First-principles data

amorphous Ta2O5 with 4.7 OH per nm², N atom (in C12H29N3Ta; bonded to 2 C and Ta; one of 2 alike) of the adsorbed product of the step O-H* + Ta(NtBu)(NEt2)3 → O-Ta(NtBu)(NEt2)2* + HNEt2, coverage 0.79 per nm²
functional: r2SCAN ΔSCF on r2SCAN+rVV10 geometries
remark: not checked against measurements; one small patch, and a learned potential made the glass; the surface is metastable, as it has a lower form; the product may have lower forms
core-level N 1s binding-energy shift (relative to N bonded to 2 C and Ta in gaseous Ta(NtBu)(NEt2)3): -1.05 eV
initial-state part of the N 1s shift (relative to N bonded to 2 C and Ta in gaseous Ta(NtBu)(NEt2)3): -0.20 eV
final-state (screening) part of the N 1s shift (relative to N bonded to 2 C and Ta in gaseous Ta(NtBu)(NEt2)3): -0.85 eV

Si(100)-(2×1) with two H atoms per dimer, one at each end, N atom (in C4H12N2Sb; bonded to 2 C and Sb; one of 2 alike) of the adsorbed product of the step Si-H* + Sb(NMe2)3 → Si-Sb(NMe2)2* + HNMe2, at a coverage of 0.85/nm²
functional: HSE06 ΔSCF on r2SCAN+rVV10 geometries
remark: not checked against measurements; the product may have lower forms; less sure, as electrons probably drifted into a level that the hole pulls down
core-level N 1s binding-energy shift (relative to N bonded to 2 C and Sb in gaseous Sb(NMe2)3): -0.94 eV

Al2SiO5/GaN(0001), N atom (bonded to 1 Si at 1.89 Å and 3 Ga at 1.95 to 1.98 Å; bonded to the added Si; 1.6 Å into the GaN from the interface at the Ga face (0001) of GaN) at a Ga dangling bond (backed by three N) with Si in place of the Ga (charge 0; 0.7 Å into the GaN from the interface at the Ga face (0001) of GaN) in a stack
functional: r2SCAN ΔSCF on HSE06 geometries
remark: atoms' shifts narrowly missed their lab check; one small model of the interface
core-level N 1s binding-energy shift (relative to the mean line inside the GaN without the defect): 0.22 eV

bare amorphous InGaZnO4 substrate, N atom (bonded to 2 C and Ta; one of 3 alike) of intact adsorbed Ta(NMe2)5, at a coverage of 0.86/nm²
functional: r2SCAN ΔSCF on r2SCAN+rVV10 geometries
remark: not checked against measurements; one small patch, and a learned potential made the glass; partly dissociated, with a bond stretched by over 18%; at best metastable, as a reacted form is lower; a bond of the surface opens
core-level N 1s binding-energy shift (relative to N bonded to 2 C and Ta in gaseous Ta(NMe2)5, a mean over 5 such atoms): 0.61 eV
initial-state part of the N 1s shift (relative to N bonded to 2 C and Ta in gaseous Ta(NMe2)5, a mean over 5 such atoms): 1.51 eV
final-state (screening) part of the N 1s shift (relative to N bonded to 2 C and Ta in gaseous Ta(NMe2)5, a mean over 5 such atoms): -0.90 eV

Ge(100)-p(2×2) (clean, buckled dimers), N atom (bonded to 2 C and Si) of intact adsorbed SiH(NMe2)3, at a coverage of 0.78/nm²
functional: HSE06 ΔSCF on r2SCAN+rVV10 geometries
remark: not checked against measurements
core-level N 1s binding-energy shift (relative to N bonded to 2 C and Si in gaseous SiH(NMe2)3): 1.02 eV

m-phase HfO2(010) film between TiN(001) contacts with 3.7 added oxygen atoms per square nanometer, N atom (bonded to 5 Ti at 2.05 to 2.10 Å; 2.2 Å from the defect's centre; 4.2 Å into the electrode from the electrode's outer plane) at a Ti vacancy (4.2 Å into the electrode from the electrode's outer plane) in a stack
functional: PBEsol ΔSCF on r2SCAN geometries
remark: atoms' shifts narrowly missed their lab check; one small model of the interface
core-level N 1s binding-energy shift (relative to the same atom without the defect): -0.57 eV
initial-state part of the N 1s shift (relative to the same atom without the defect): -0.52 eV
final-state (screening) part of the N 1s shift (relative to the same atom without the defect): -0.05 eV

pristine copper (110) substrate, N atom (in NH2; bonded to 2 H, and to 2 Cu of the surface) of the adsorbed product of the step NH3 → NH2* + H* (NH3 dissociates at a bond to H), at a coverage of 0.93/nm²
functional: r2SCAN ΔSCF on r2SCAN+rVV10 geometries
remark: not checked against measurements; the product may have lower forms
core-level N 1s binding-energy shift (relative to N bonded to 3 H in gaseous NH3, after adding the adsorbate-free surface's work function): -3.49 eV
initial-state part of the N 1s shift (relative to N bonded to 3 H in gaseous NH3, after adding the adsorbate-free surface's work function): 0.73 eV
final-state (screening) part of the N 1s shift (relative to N bonded to 3 H in gaseous NH3, after adding the adsorbate-free surface's work function): -4.22 eV

slab of GaN with SiO2-covered polar faces, N atom (bonded to 1 Si at 1.68 Å and 3 Ga at 1.98 to 2.04 Å; bonded to the added Si; 1.5 Å into the GaN from the interface at the Ga face (0001) of GaN) at a Ga dangling bond (backed by three N) with Si in place of the Ga (charge +2; 1.3 Å into the GaN from the interface at the Ga face (0001) of GaN) in a stack
functional: r2SCAN ΔSCF on HSE06 geometries
remark: atoms' shifts narrowly missed their lab check; one small model of the interface
core-level N 1s binding-energy shift (relative to the mean line inside the GaN without the defect): 1.47 eV

dried amorphous SiO2 surface with strained, exposed Si and a free OH density of 1.4 nm⁻², N atom (bonded to H, C and Si; accepting an H bond from O, donating an H bond to O) of intact adsorbed SiH2(NHtBu)2, at a coverage of 0.69/nm²
functional: r2SCAN ΔSCF on r2SCAN+rVV10 geometries
remark: not checked against measurements; one small patch, and a learned potential made the glass; the surface is metastable, as it has a lower form
core-level N 1s binding-energy shift (relative to N bonded to H, C and Si in gaseous SiH2(NHtBu)2): 1.18 eV
initial-state part of the N 1s shift (relative to N bonded to H, C and Si in gaseous SiH2(NHtBu)2): 2.00 eV
final-state (screening) part of the N 1s shift (relative to N bonded to H, C and Si in gaseous SiH2(NHtBu)2): -0.82 eV

Mo(110), with half a layer of O in threefold hollows (2×1), N atom (bonded to 2 C and Hf; one of 2 alike) of intact adsorbed Hf(NEtMe)4, coverage 0.55 per nm²
functional: PBEsol ΔSCF on r2SCAN+rVV10 geometries
remark: not checked against measurements; at best metastable, as a reacted form is lower
core-level N 1s binding-energy shift (relative to N bonded to 2 C and Hf in gaseous Hf(NEtMe)4, after adding the adsorbate-free surface's work function): -0.30 eV

GaN, scandium-nitrogen pair (Sc_Ga–N_i), charge -1, atom: N with 1 N at 1.45 Å, 2 Ga at 1.80 to 2.17 Å and 1 Sc at 1.99 Å, part of the defect
functional: r2SCAN ΔSCF
remark: such values missed their lab check
core-level N 1s binding-energy shift (relative to the perfect crystal): -1.03 eV
initial-state part of the N 1s shift (relative to the perfect crystal): -1.31 eV
final-state (screening) part of the N 1s shift (relative to the perfect crystal): 0.28 eV

Si3N4 layer on the (111) surface of silicon, N atom (bonded to 1 H at 1.01 Å and 2 Si at 1.67 to 1.72 Å; 5.7 Å from the defect's centre; 1.5 Å into the amorphous Si3N4 from the interface) at an N vacancy (charge 0; spin moment 1 μB; 1.2 Å into the amorphous Si3N4 from the interface) in a stack
functional: HSE06 ΔSCF
remark: atoms' shifts narrowly missed their lab check; one small model of the interface; the mean of any spin-split line
core-level N 1s binding-energy shift (relative to the mean line inside the amorphous Si3N4 without the defect): 0.09 eV